First-principles data

Crystal & Space group & Case & Method & Remark & Energy of substitution [eV] \\
\hline
lead dioxide & Pnma & tungsten dopant on a lead site (WPb), 1-in-8 replacement & DFT-PBEsol & - & -5.48 \\
GaAg$_{2}$SrGe & I4mm & copper dopant on a silver site (CuAg), 1-in-10 replacement & DFT-PBEsol & - & 0.10 \\
stibnite (antimony trisulfide) & - & lead dopant on an antimony site (PbSb) (3-fold site), 1-in-16 replacement & vdW-DF3-opt1 & doubtful: it includes the strain energy of another functional's geometry & 0.26 \\
Ga$_{3}$PAsSb & Pmn2$_{1}$ & tin dopant on a gallium site (SnGa) (next to 1 As, 2 P and 1 Sb), 1-in-12 replacement & DFT-r2SCAN & doubtful & 1.44 \\
niobium monosulfide & P3m1 & cobalt dopant on a niobium site (CoNb), 1-in-18 replacement & DFT-r2SCAN & - & 1.24 \\
IrTaHf$_{2}$ & P4/mmm & nickel dopant on an iridium site (NiIr), 1-in-8 replacement & MACE-MPA-0 (machine-learned potential) & - & 0.97 \\
Cu$_{3}$AsSe$_{4}$ & P-43m & phosphorus dopant on a selenium site (PSe), 1-in-16 replacement & DFT-r2SCAN & - & 0.57 \\
W3Si5C8 & Pm & N substituting for C (site 6 of 8), 1 in 16 & PET-OMat-S (machine-learned potential) & - & -0.99 \\
ordered In$_{0.5}$Al$_{0.5}$P$_{0.375}$As$_{0.625}$ & Cm & magnesium dopant on an indium site (MgIn) (site 2 of 4), 1-in-8 replacement & DFT-r2SCAN & - & 0.10 \\
Ca3Ag3Ga & P-1 & Hg substituting for Ga, 1 in 4 & DFT-HSE06 & - & -0.04 \\
IrRuSrSi$_{2}$ & I-4m2 & platinum dopant on a ruthenium site (PtRu), 1-in-5 replacement & OFR2 & doubtful: it includes the strain energy of another functional's geometry & -0.60 \\
Ir$_{7}$Ru & Fm-3m & platinum dopant on an iridium site (PtIr) (next to 12 Ir), 1-in-28 replacement & PET-OMat-S (machine-learned potential) & - & 0.21 \\
Ni$_{2}$PdB & Cmcm & gallium dopant on a boron site (GaB), 1-in-6 replacement & DFT-PBEsol & - & 0.74 \\
MnMg$_{2}$O$_{3}$ & Immm & gold dopant on a manganese site (AuMn), 1-in-6 replacement & DFT-r2SCAN & - & 4.88 \\
cubic lanthanum oxide & Ia-3 & sodium dopant on a lanthanum site (NaLa) (site 1 of 2), 1-in-16 replacement & DFT-r2SCAN & doubtful: it includes the strain energy of another functional's geometry & 9.30 \\
Ca2Ga2O5 & Ima2 & Pb substituting for Ca, 1 in 8 & vdW-DF2 & doubtful: it includes the strain energy of another functional's geometry & 4.83 \\
AlCuIrNb & F-43m & indium dopant on an aluminum site (InAl), 1-in-8 replacement & DFT-r2SCAN & - & 1.16 \\
AuZr & P4/mmm & platinum dopant on a gold site (PtAu), 1-in-16 replacement & PET-MAD-S 1.6 (machine-learned potential) & - & -0.86 \\
RbKBrI & P4/mmm & Te substituting for I, 1 in 8 & PET-OMat-S+D3(BJ) (machine-learned potential) & - & 2.55 \\
thortveitite-type scandium disilicate & - & selenium dopant on a scandium site (SeSc), 1-in-8 replacement & MACE-MPA-0+D3(BJ) (machine-learned potential) & - & 9.62 \\
Cu$_{2}$Au$_{7}$ & P-62m & lithium dopant on a gold site (LiAu) (12-fold site), 1-in-21 replacement & DFT-PBEsol & - & -1.22 \\
Y2TeS & R3m & Se substituting for Te, 1 in 13 & r²SCAN+SOC & doubtful: it includes the strain energy of another functional's geometry & -0.73 \\
Al$_{3}$Ga$_{2}$PtSc$_{3}$ & P-62m & manganese dopant on a scandium site (MnSc), 1-in-9 replacement & r²SCAN+rVV10 & - & 1.81 \\
Pt$_{2}$Ge & P31m & cobalt dopant on a germanium site (CoGe) (site 1 of 2), 1-in-9 replacement & PET-OMat-S (machine-learned potential) & - & 1.52 \\
SnGe$_{11}$ & P-4m2 & aluminum dopant on a germanium site (AlGe) (site 1 of 6), 1-in-44 replacement & optB88-vdW & doubtful: it includes the strain energy of another functional's geometry & -0.20 \\
hexagonal GaInO$_{3}$ & P6$_{3}$/mmc & boron dopant on a gallium site (BGa), 1-in-6 replacement & DFT-HSE06 & doubtful: it includes the strain energy of another functional's geometry & 1.24 \\
MgCd2Zn4S7 & Cm & As substituting for S (site 6 of 7), 1 in 14 & DFT-HSE06 & - & 2.91 \\
SnSbAs$_{2}$ & R3m & lead dopant on an antimony site (PbSb), 1-in-7 replacement & optB86b-vdW & doubtful: it includes the strain energy of another functional's geometry & -0.03 \\
Rh$_{4}$YSi$_{2}$ & P4$_{2}$/mnm & gallium dopant on a silicon site (GaSi), 1-in-8 replacement & PET-MAD-S 1.6 (machine-learned potential) & - & 0.98 \\
Ni$_{4}$Pd$_{4}$Pt & I4/mmm & cobalt dopant on a nickel site (CoNi), 1-in-12 replacement & SevenNet-0 (machine-learned potential) & - & 0.10 \\
rubidium hexabromotitanate(IV) & Fm-3m & antimony dopant on a titanium site (SbTi), 1-in-4 replacement & N12 & doubtful: it includes the strain energy of another functional's geometry & 3.19 \\
CoLa & R-3m & nickel dopant on a cobalt site (NiCo), 1-in-14 replacement & SevenNet-l3i5 (machine-learned potential) & - & -0.08 \\